First-principles data

## orthorhombic intermetallic Ni2Cu5Al (space group Pbam), neutral v(Ni), 32-atom supercell
DFT-r2SCAN results
mean radial shift ⟨Δr⟩ of the defect's first neighbours (negative if inward): -0.015 Å
largest host-atom relaxation distance: 0.059 Å

## cubic intermetallic MgLa2Al (space group Fm-3m), (110) slab, 10.8 Å thin film
DFT-HSE06 results
work function φ: 3.12 eV

## tetragonal AgZnPS4 (space group I-4)
DFT-PBEsol results
ΔHf: -0.39 eV per atom

## intermetallic PtPdCu2, (110) film, ~8 Å thick, outermost Cu replaced by Ag
DFT-PBEsol results
mean nearest-neighbour distance: 2.593 Å
vertical distance between the top and bottom atoms: 7.451 Å
separation between a replacement atom and the closest atom in the rest of the thin film: 2.685 Å

## tetragonal intermetallic PdPtIn2 (space group P4/mmm)
DFT-PBEsol results
near-Fermi-level density of states (DOS, window half-width ≈ 0.4 eV): 0.350 states/eV per atom
GH: 29.39 GPa
Hill-averaged Young's modulus: 82.76 GPa
mixing energy relative to PdIn and PtIn in the Pm-3m structure: -6.417 meV per atom
Poisson's ratio (Hill): 0.408
speed of sound (longitudinal, polycrystalline): 3.844 km/s

## tetragonal intermetallic YSc4Pd5 (space group P4/mmm), (110) slab, 7.0 Å thin film
DFT-r2SCAN results
near-Fermi-level density of states (DOS, window half-width ≈ 0.2 eV): 0.641 states/eV per atom

## SrZnF4 (space group I41/a), (001) surface, 5.8 Å film
DFT-r2SCAN results
surface energy per unit area: 0.55 J/m2

## trigonal CsCdTlCl6 (cesium cadmium thallium chloride) (space group P312), (11-20) slab, 13.6 Å thin film
DFT-PBEsol results
EA: 5.15 eV

## cubic Pt (space group Fm-3m), (311) slab, 9.5 Å thin film
DFT-r2SCAN results
work function φ: 5.60 eV
experiment: Pt (Fm-3m): work function 5.7 eV (approximate value)

## rhombohedral RaSnF6 (radium tin fluoride) (space group R-3), (11-20) slab, 7.6 Å thin film
PET-MAD-S 1.6+D3(BJ) (machine-learned potential) results
surface energy per unit area: 0.44 J/m2

## monoclinic Cs2PbBr4 (cesium lead bromide) (space group C2/m)
PET-OMAD-S (machine-learned potential) results
lowest q = 0 optical phonon frequency ν_opt (minus sign if imaginary): 35.50 cm⁻¹

## Fe11Si5 (space group Pm-3m)
DFT-PBEsol results
near-Fermi-level density of states (DOS, window half-width ≈ 0.4 eV): 0.774 states/eV per atom
spin polarisation in the vicinity of the Fermi level: 39.66 %
highest spin magnetic moment among all atomic sites: 2.562 μB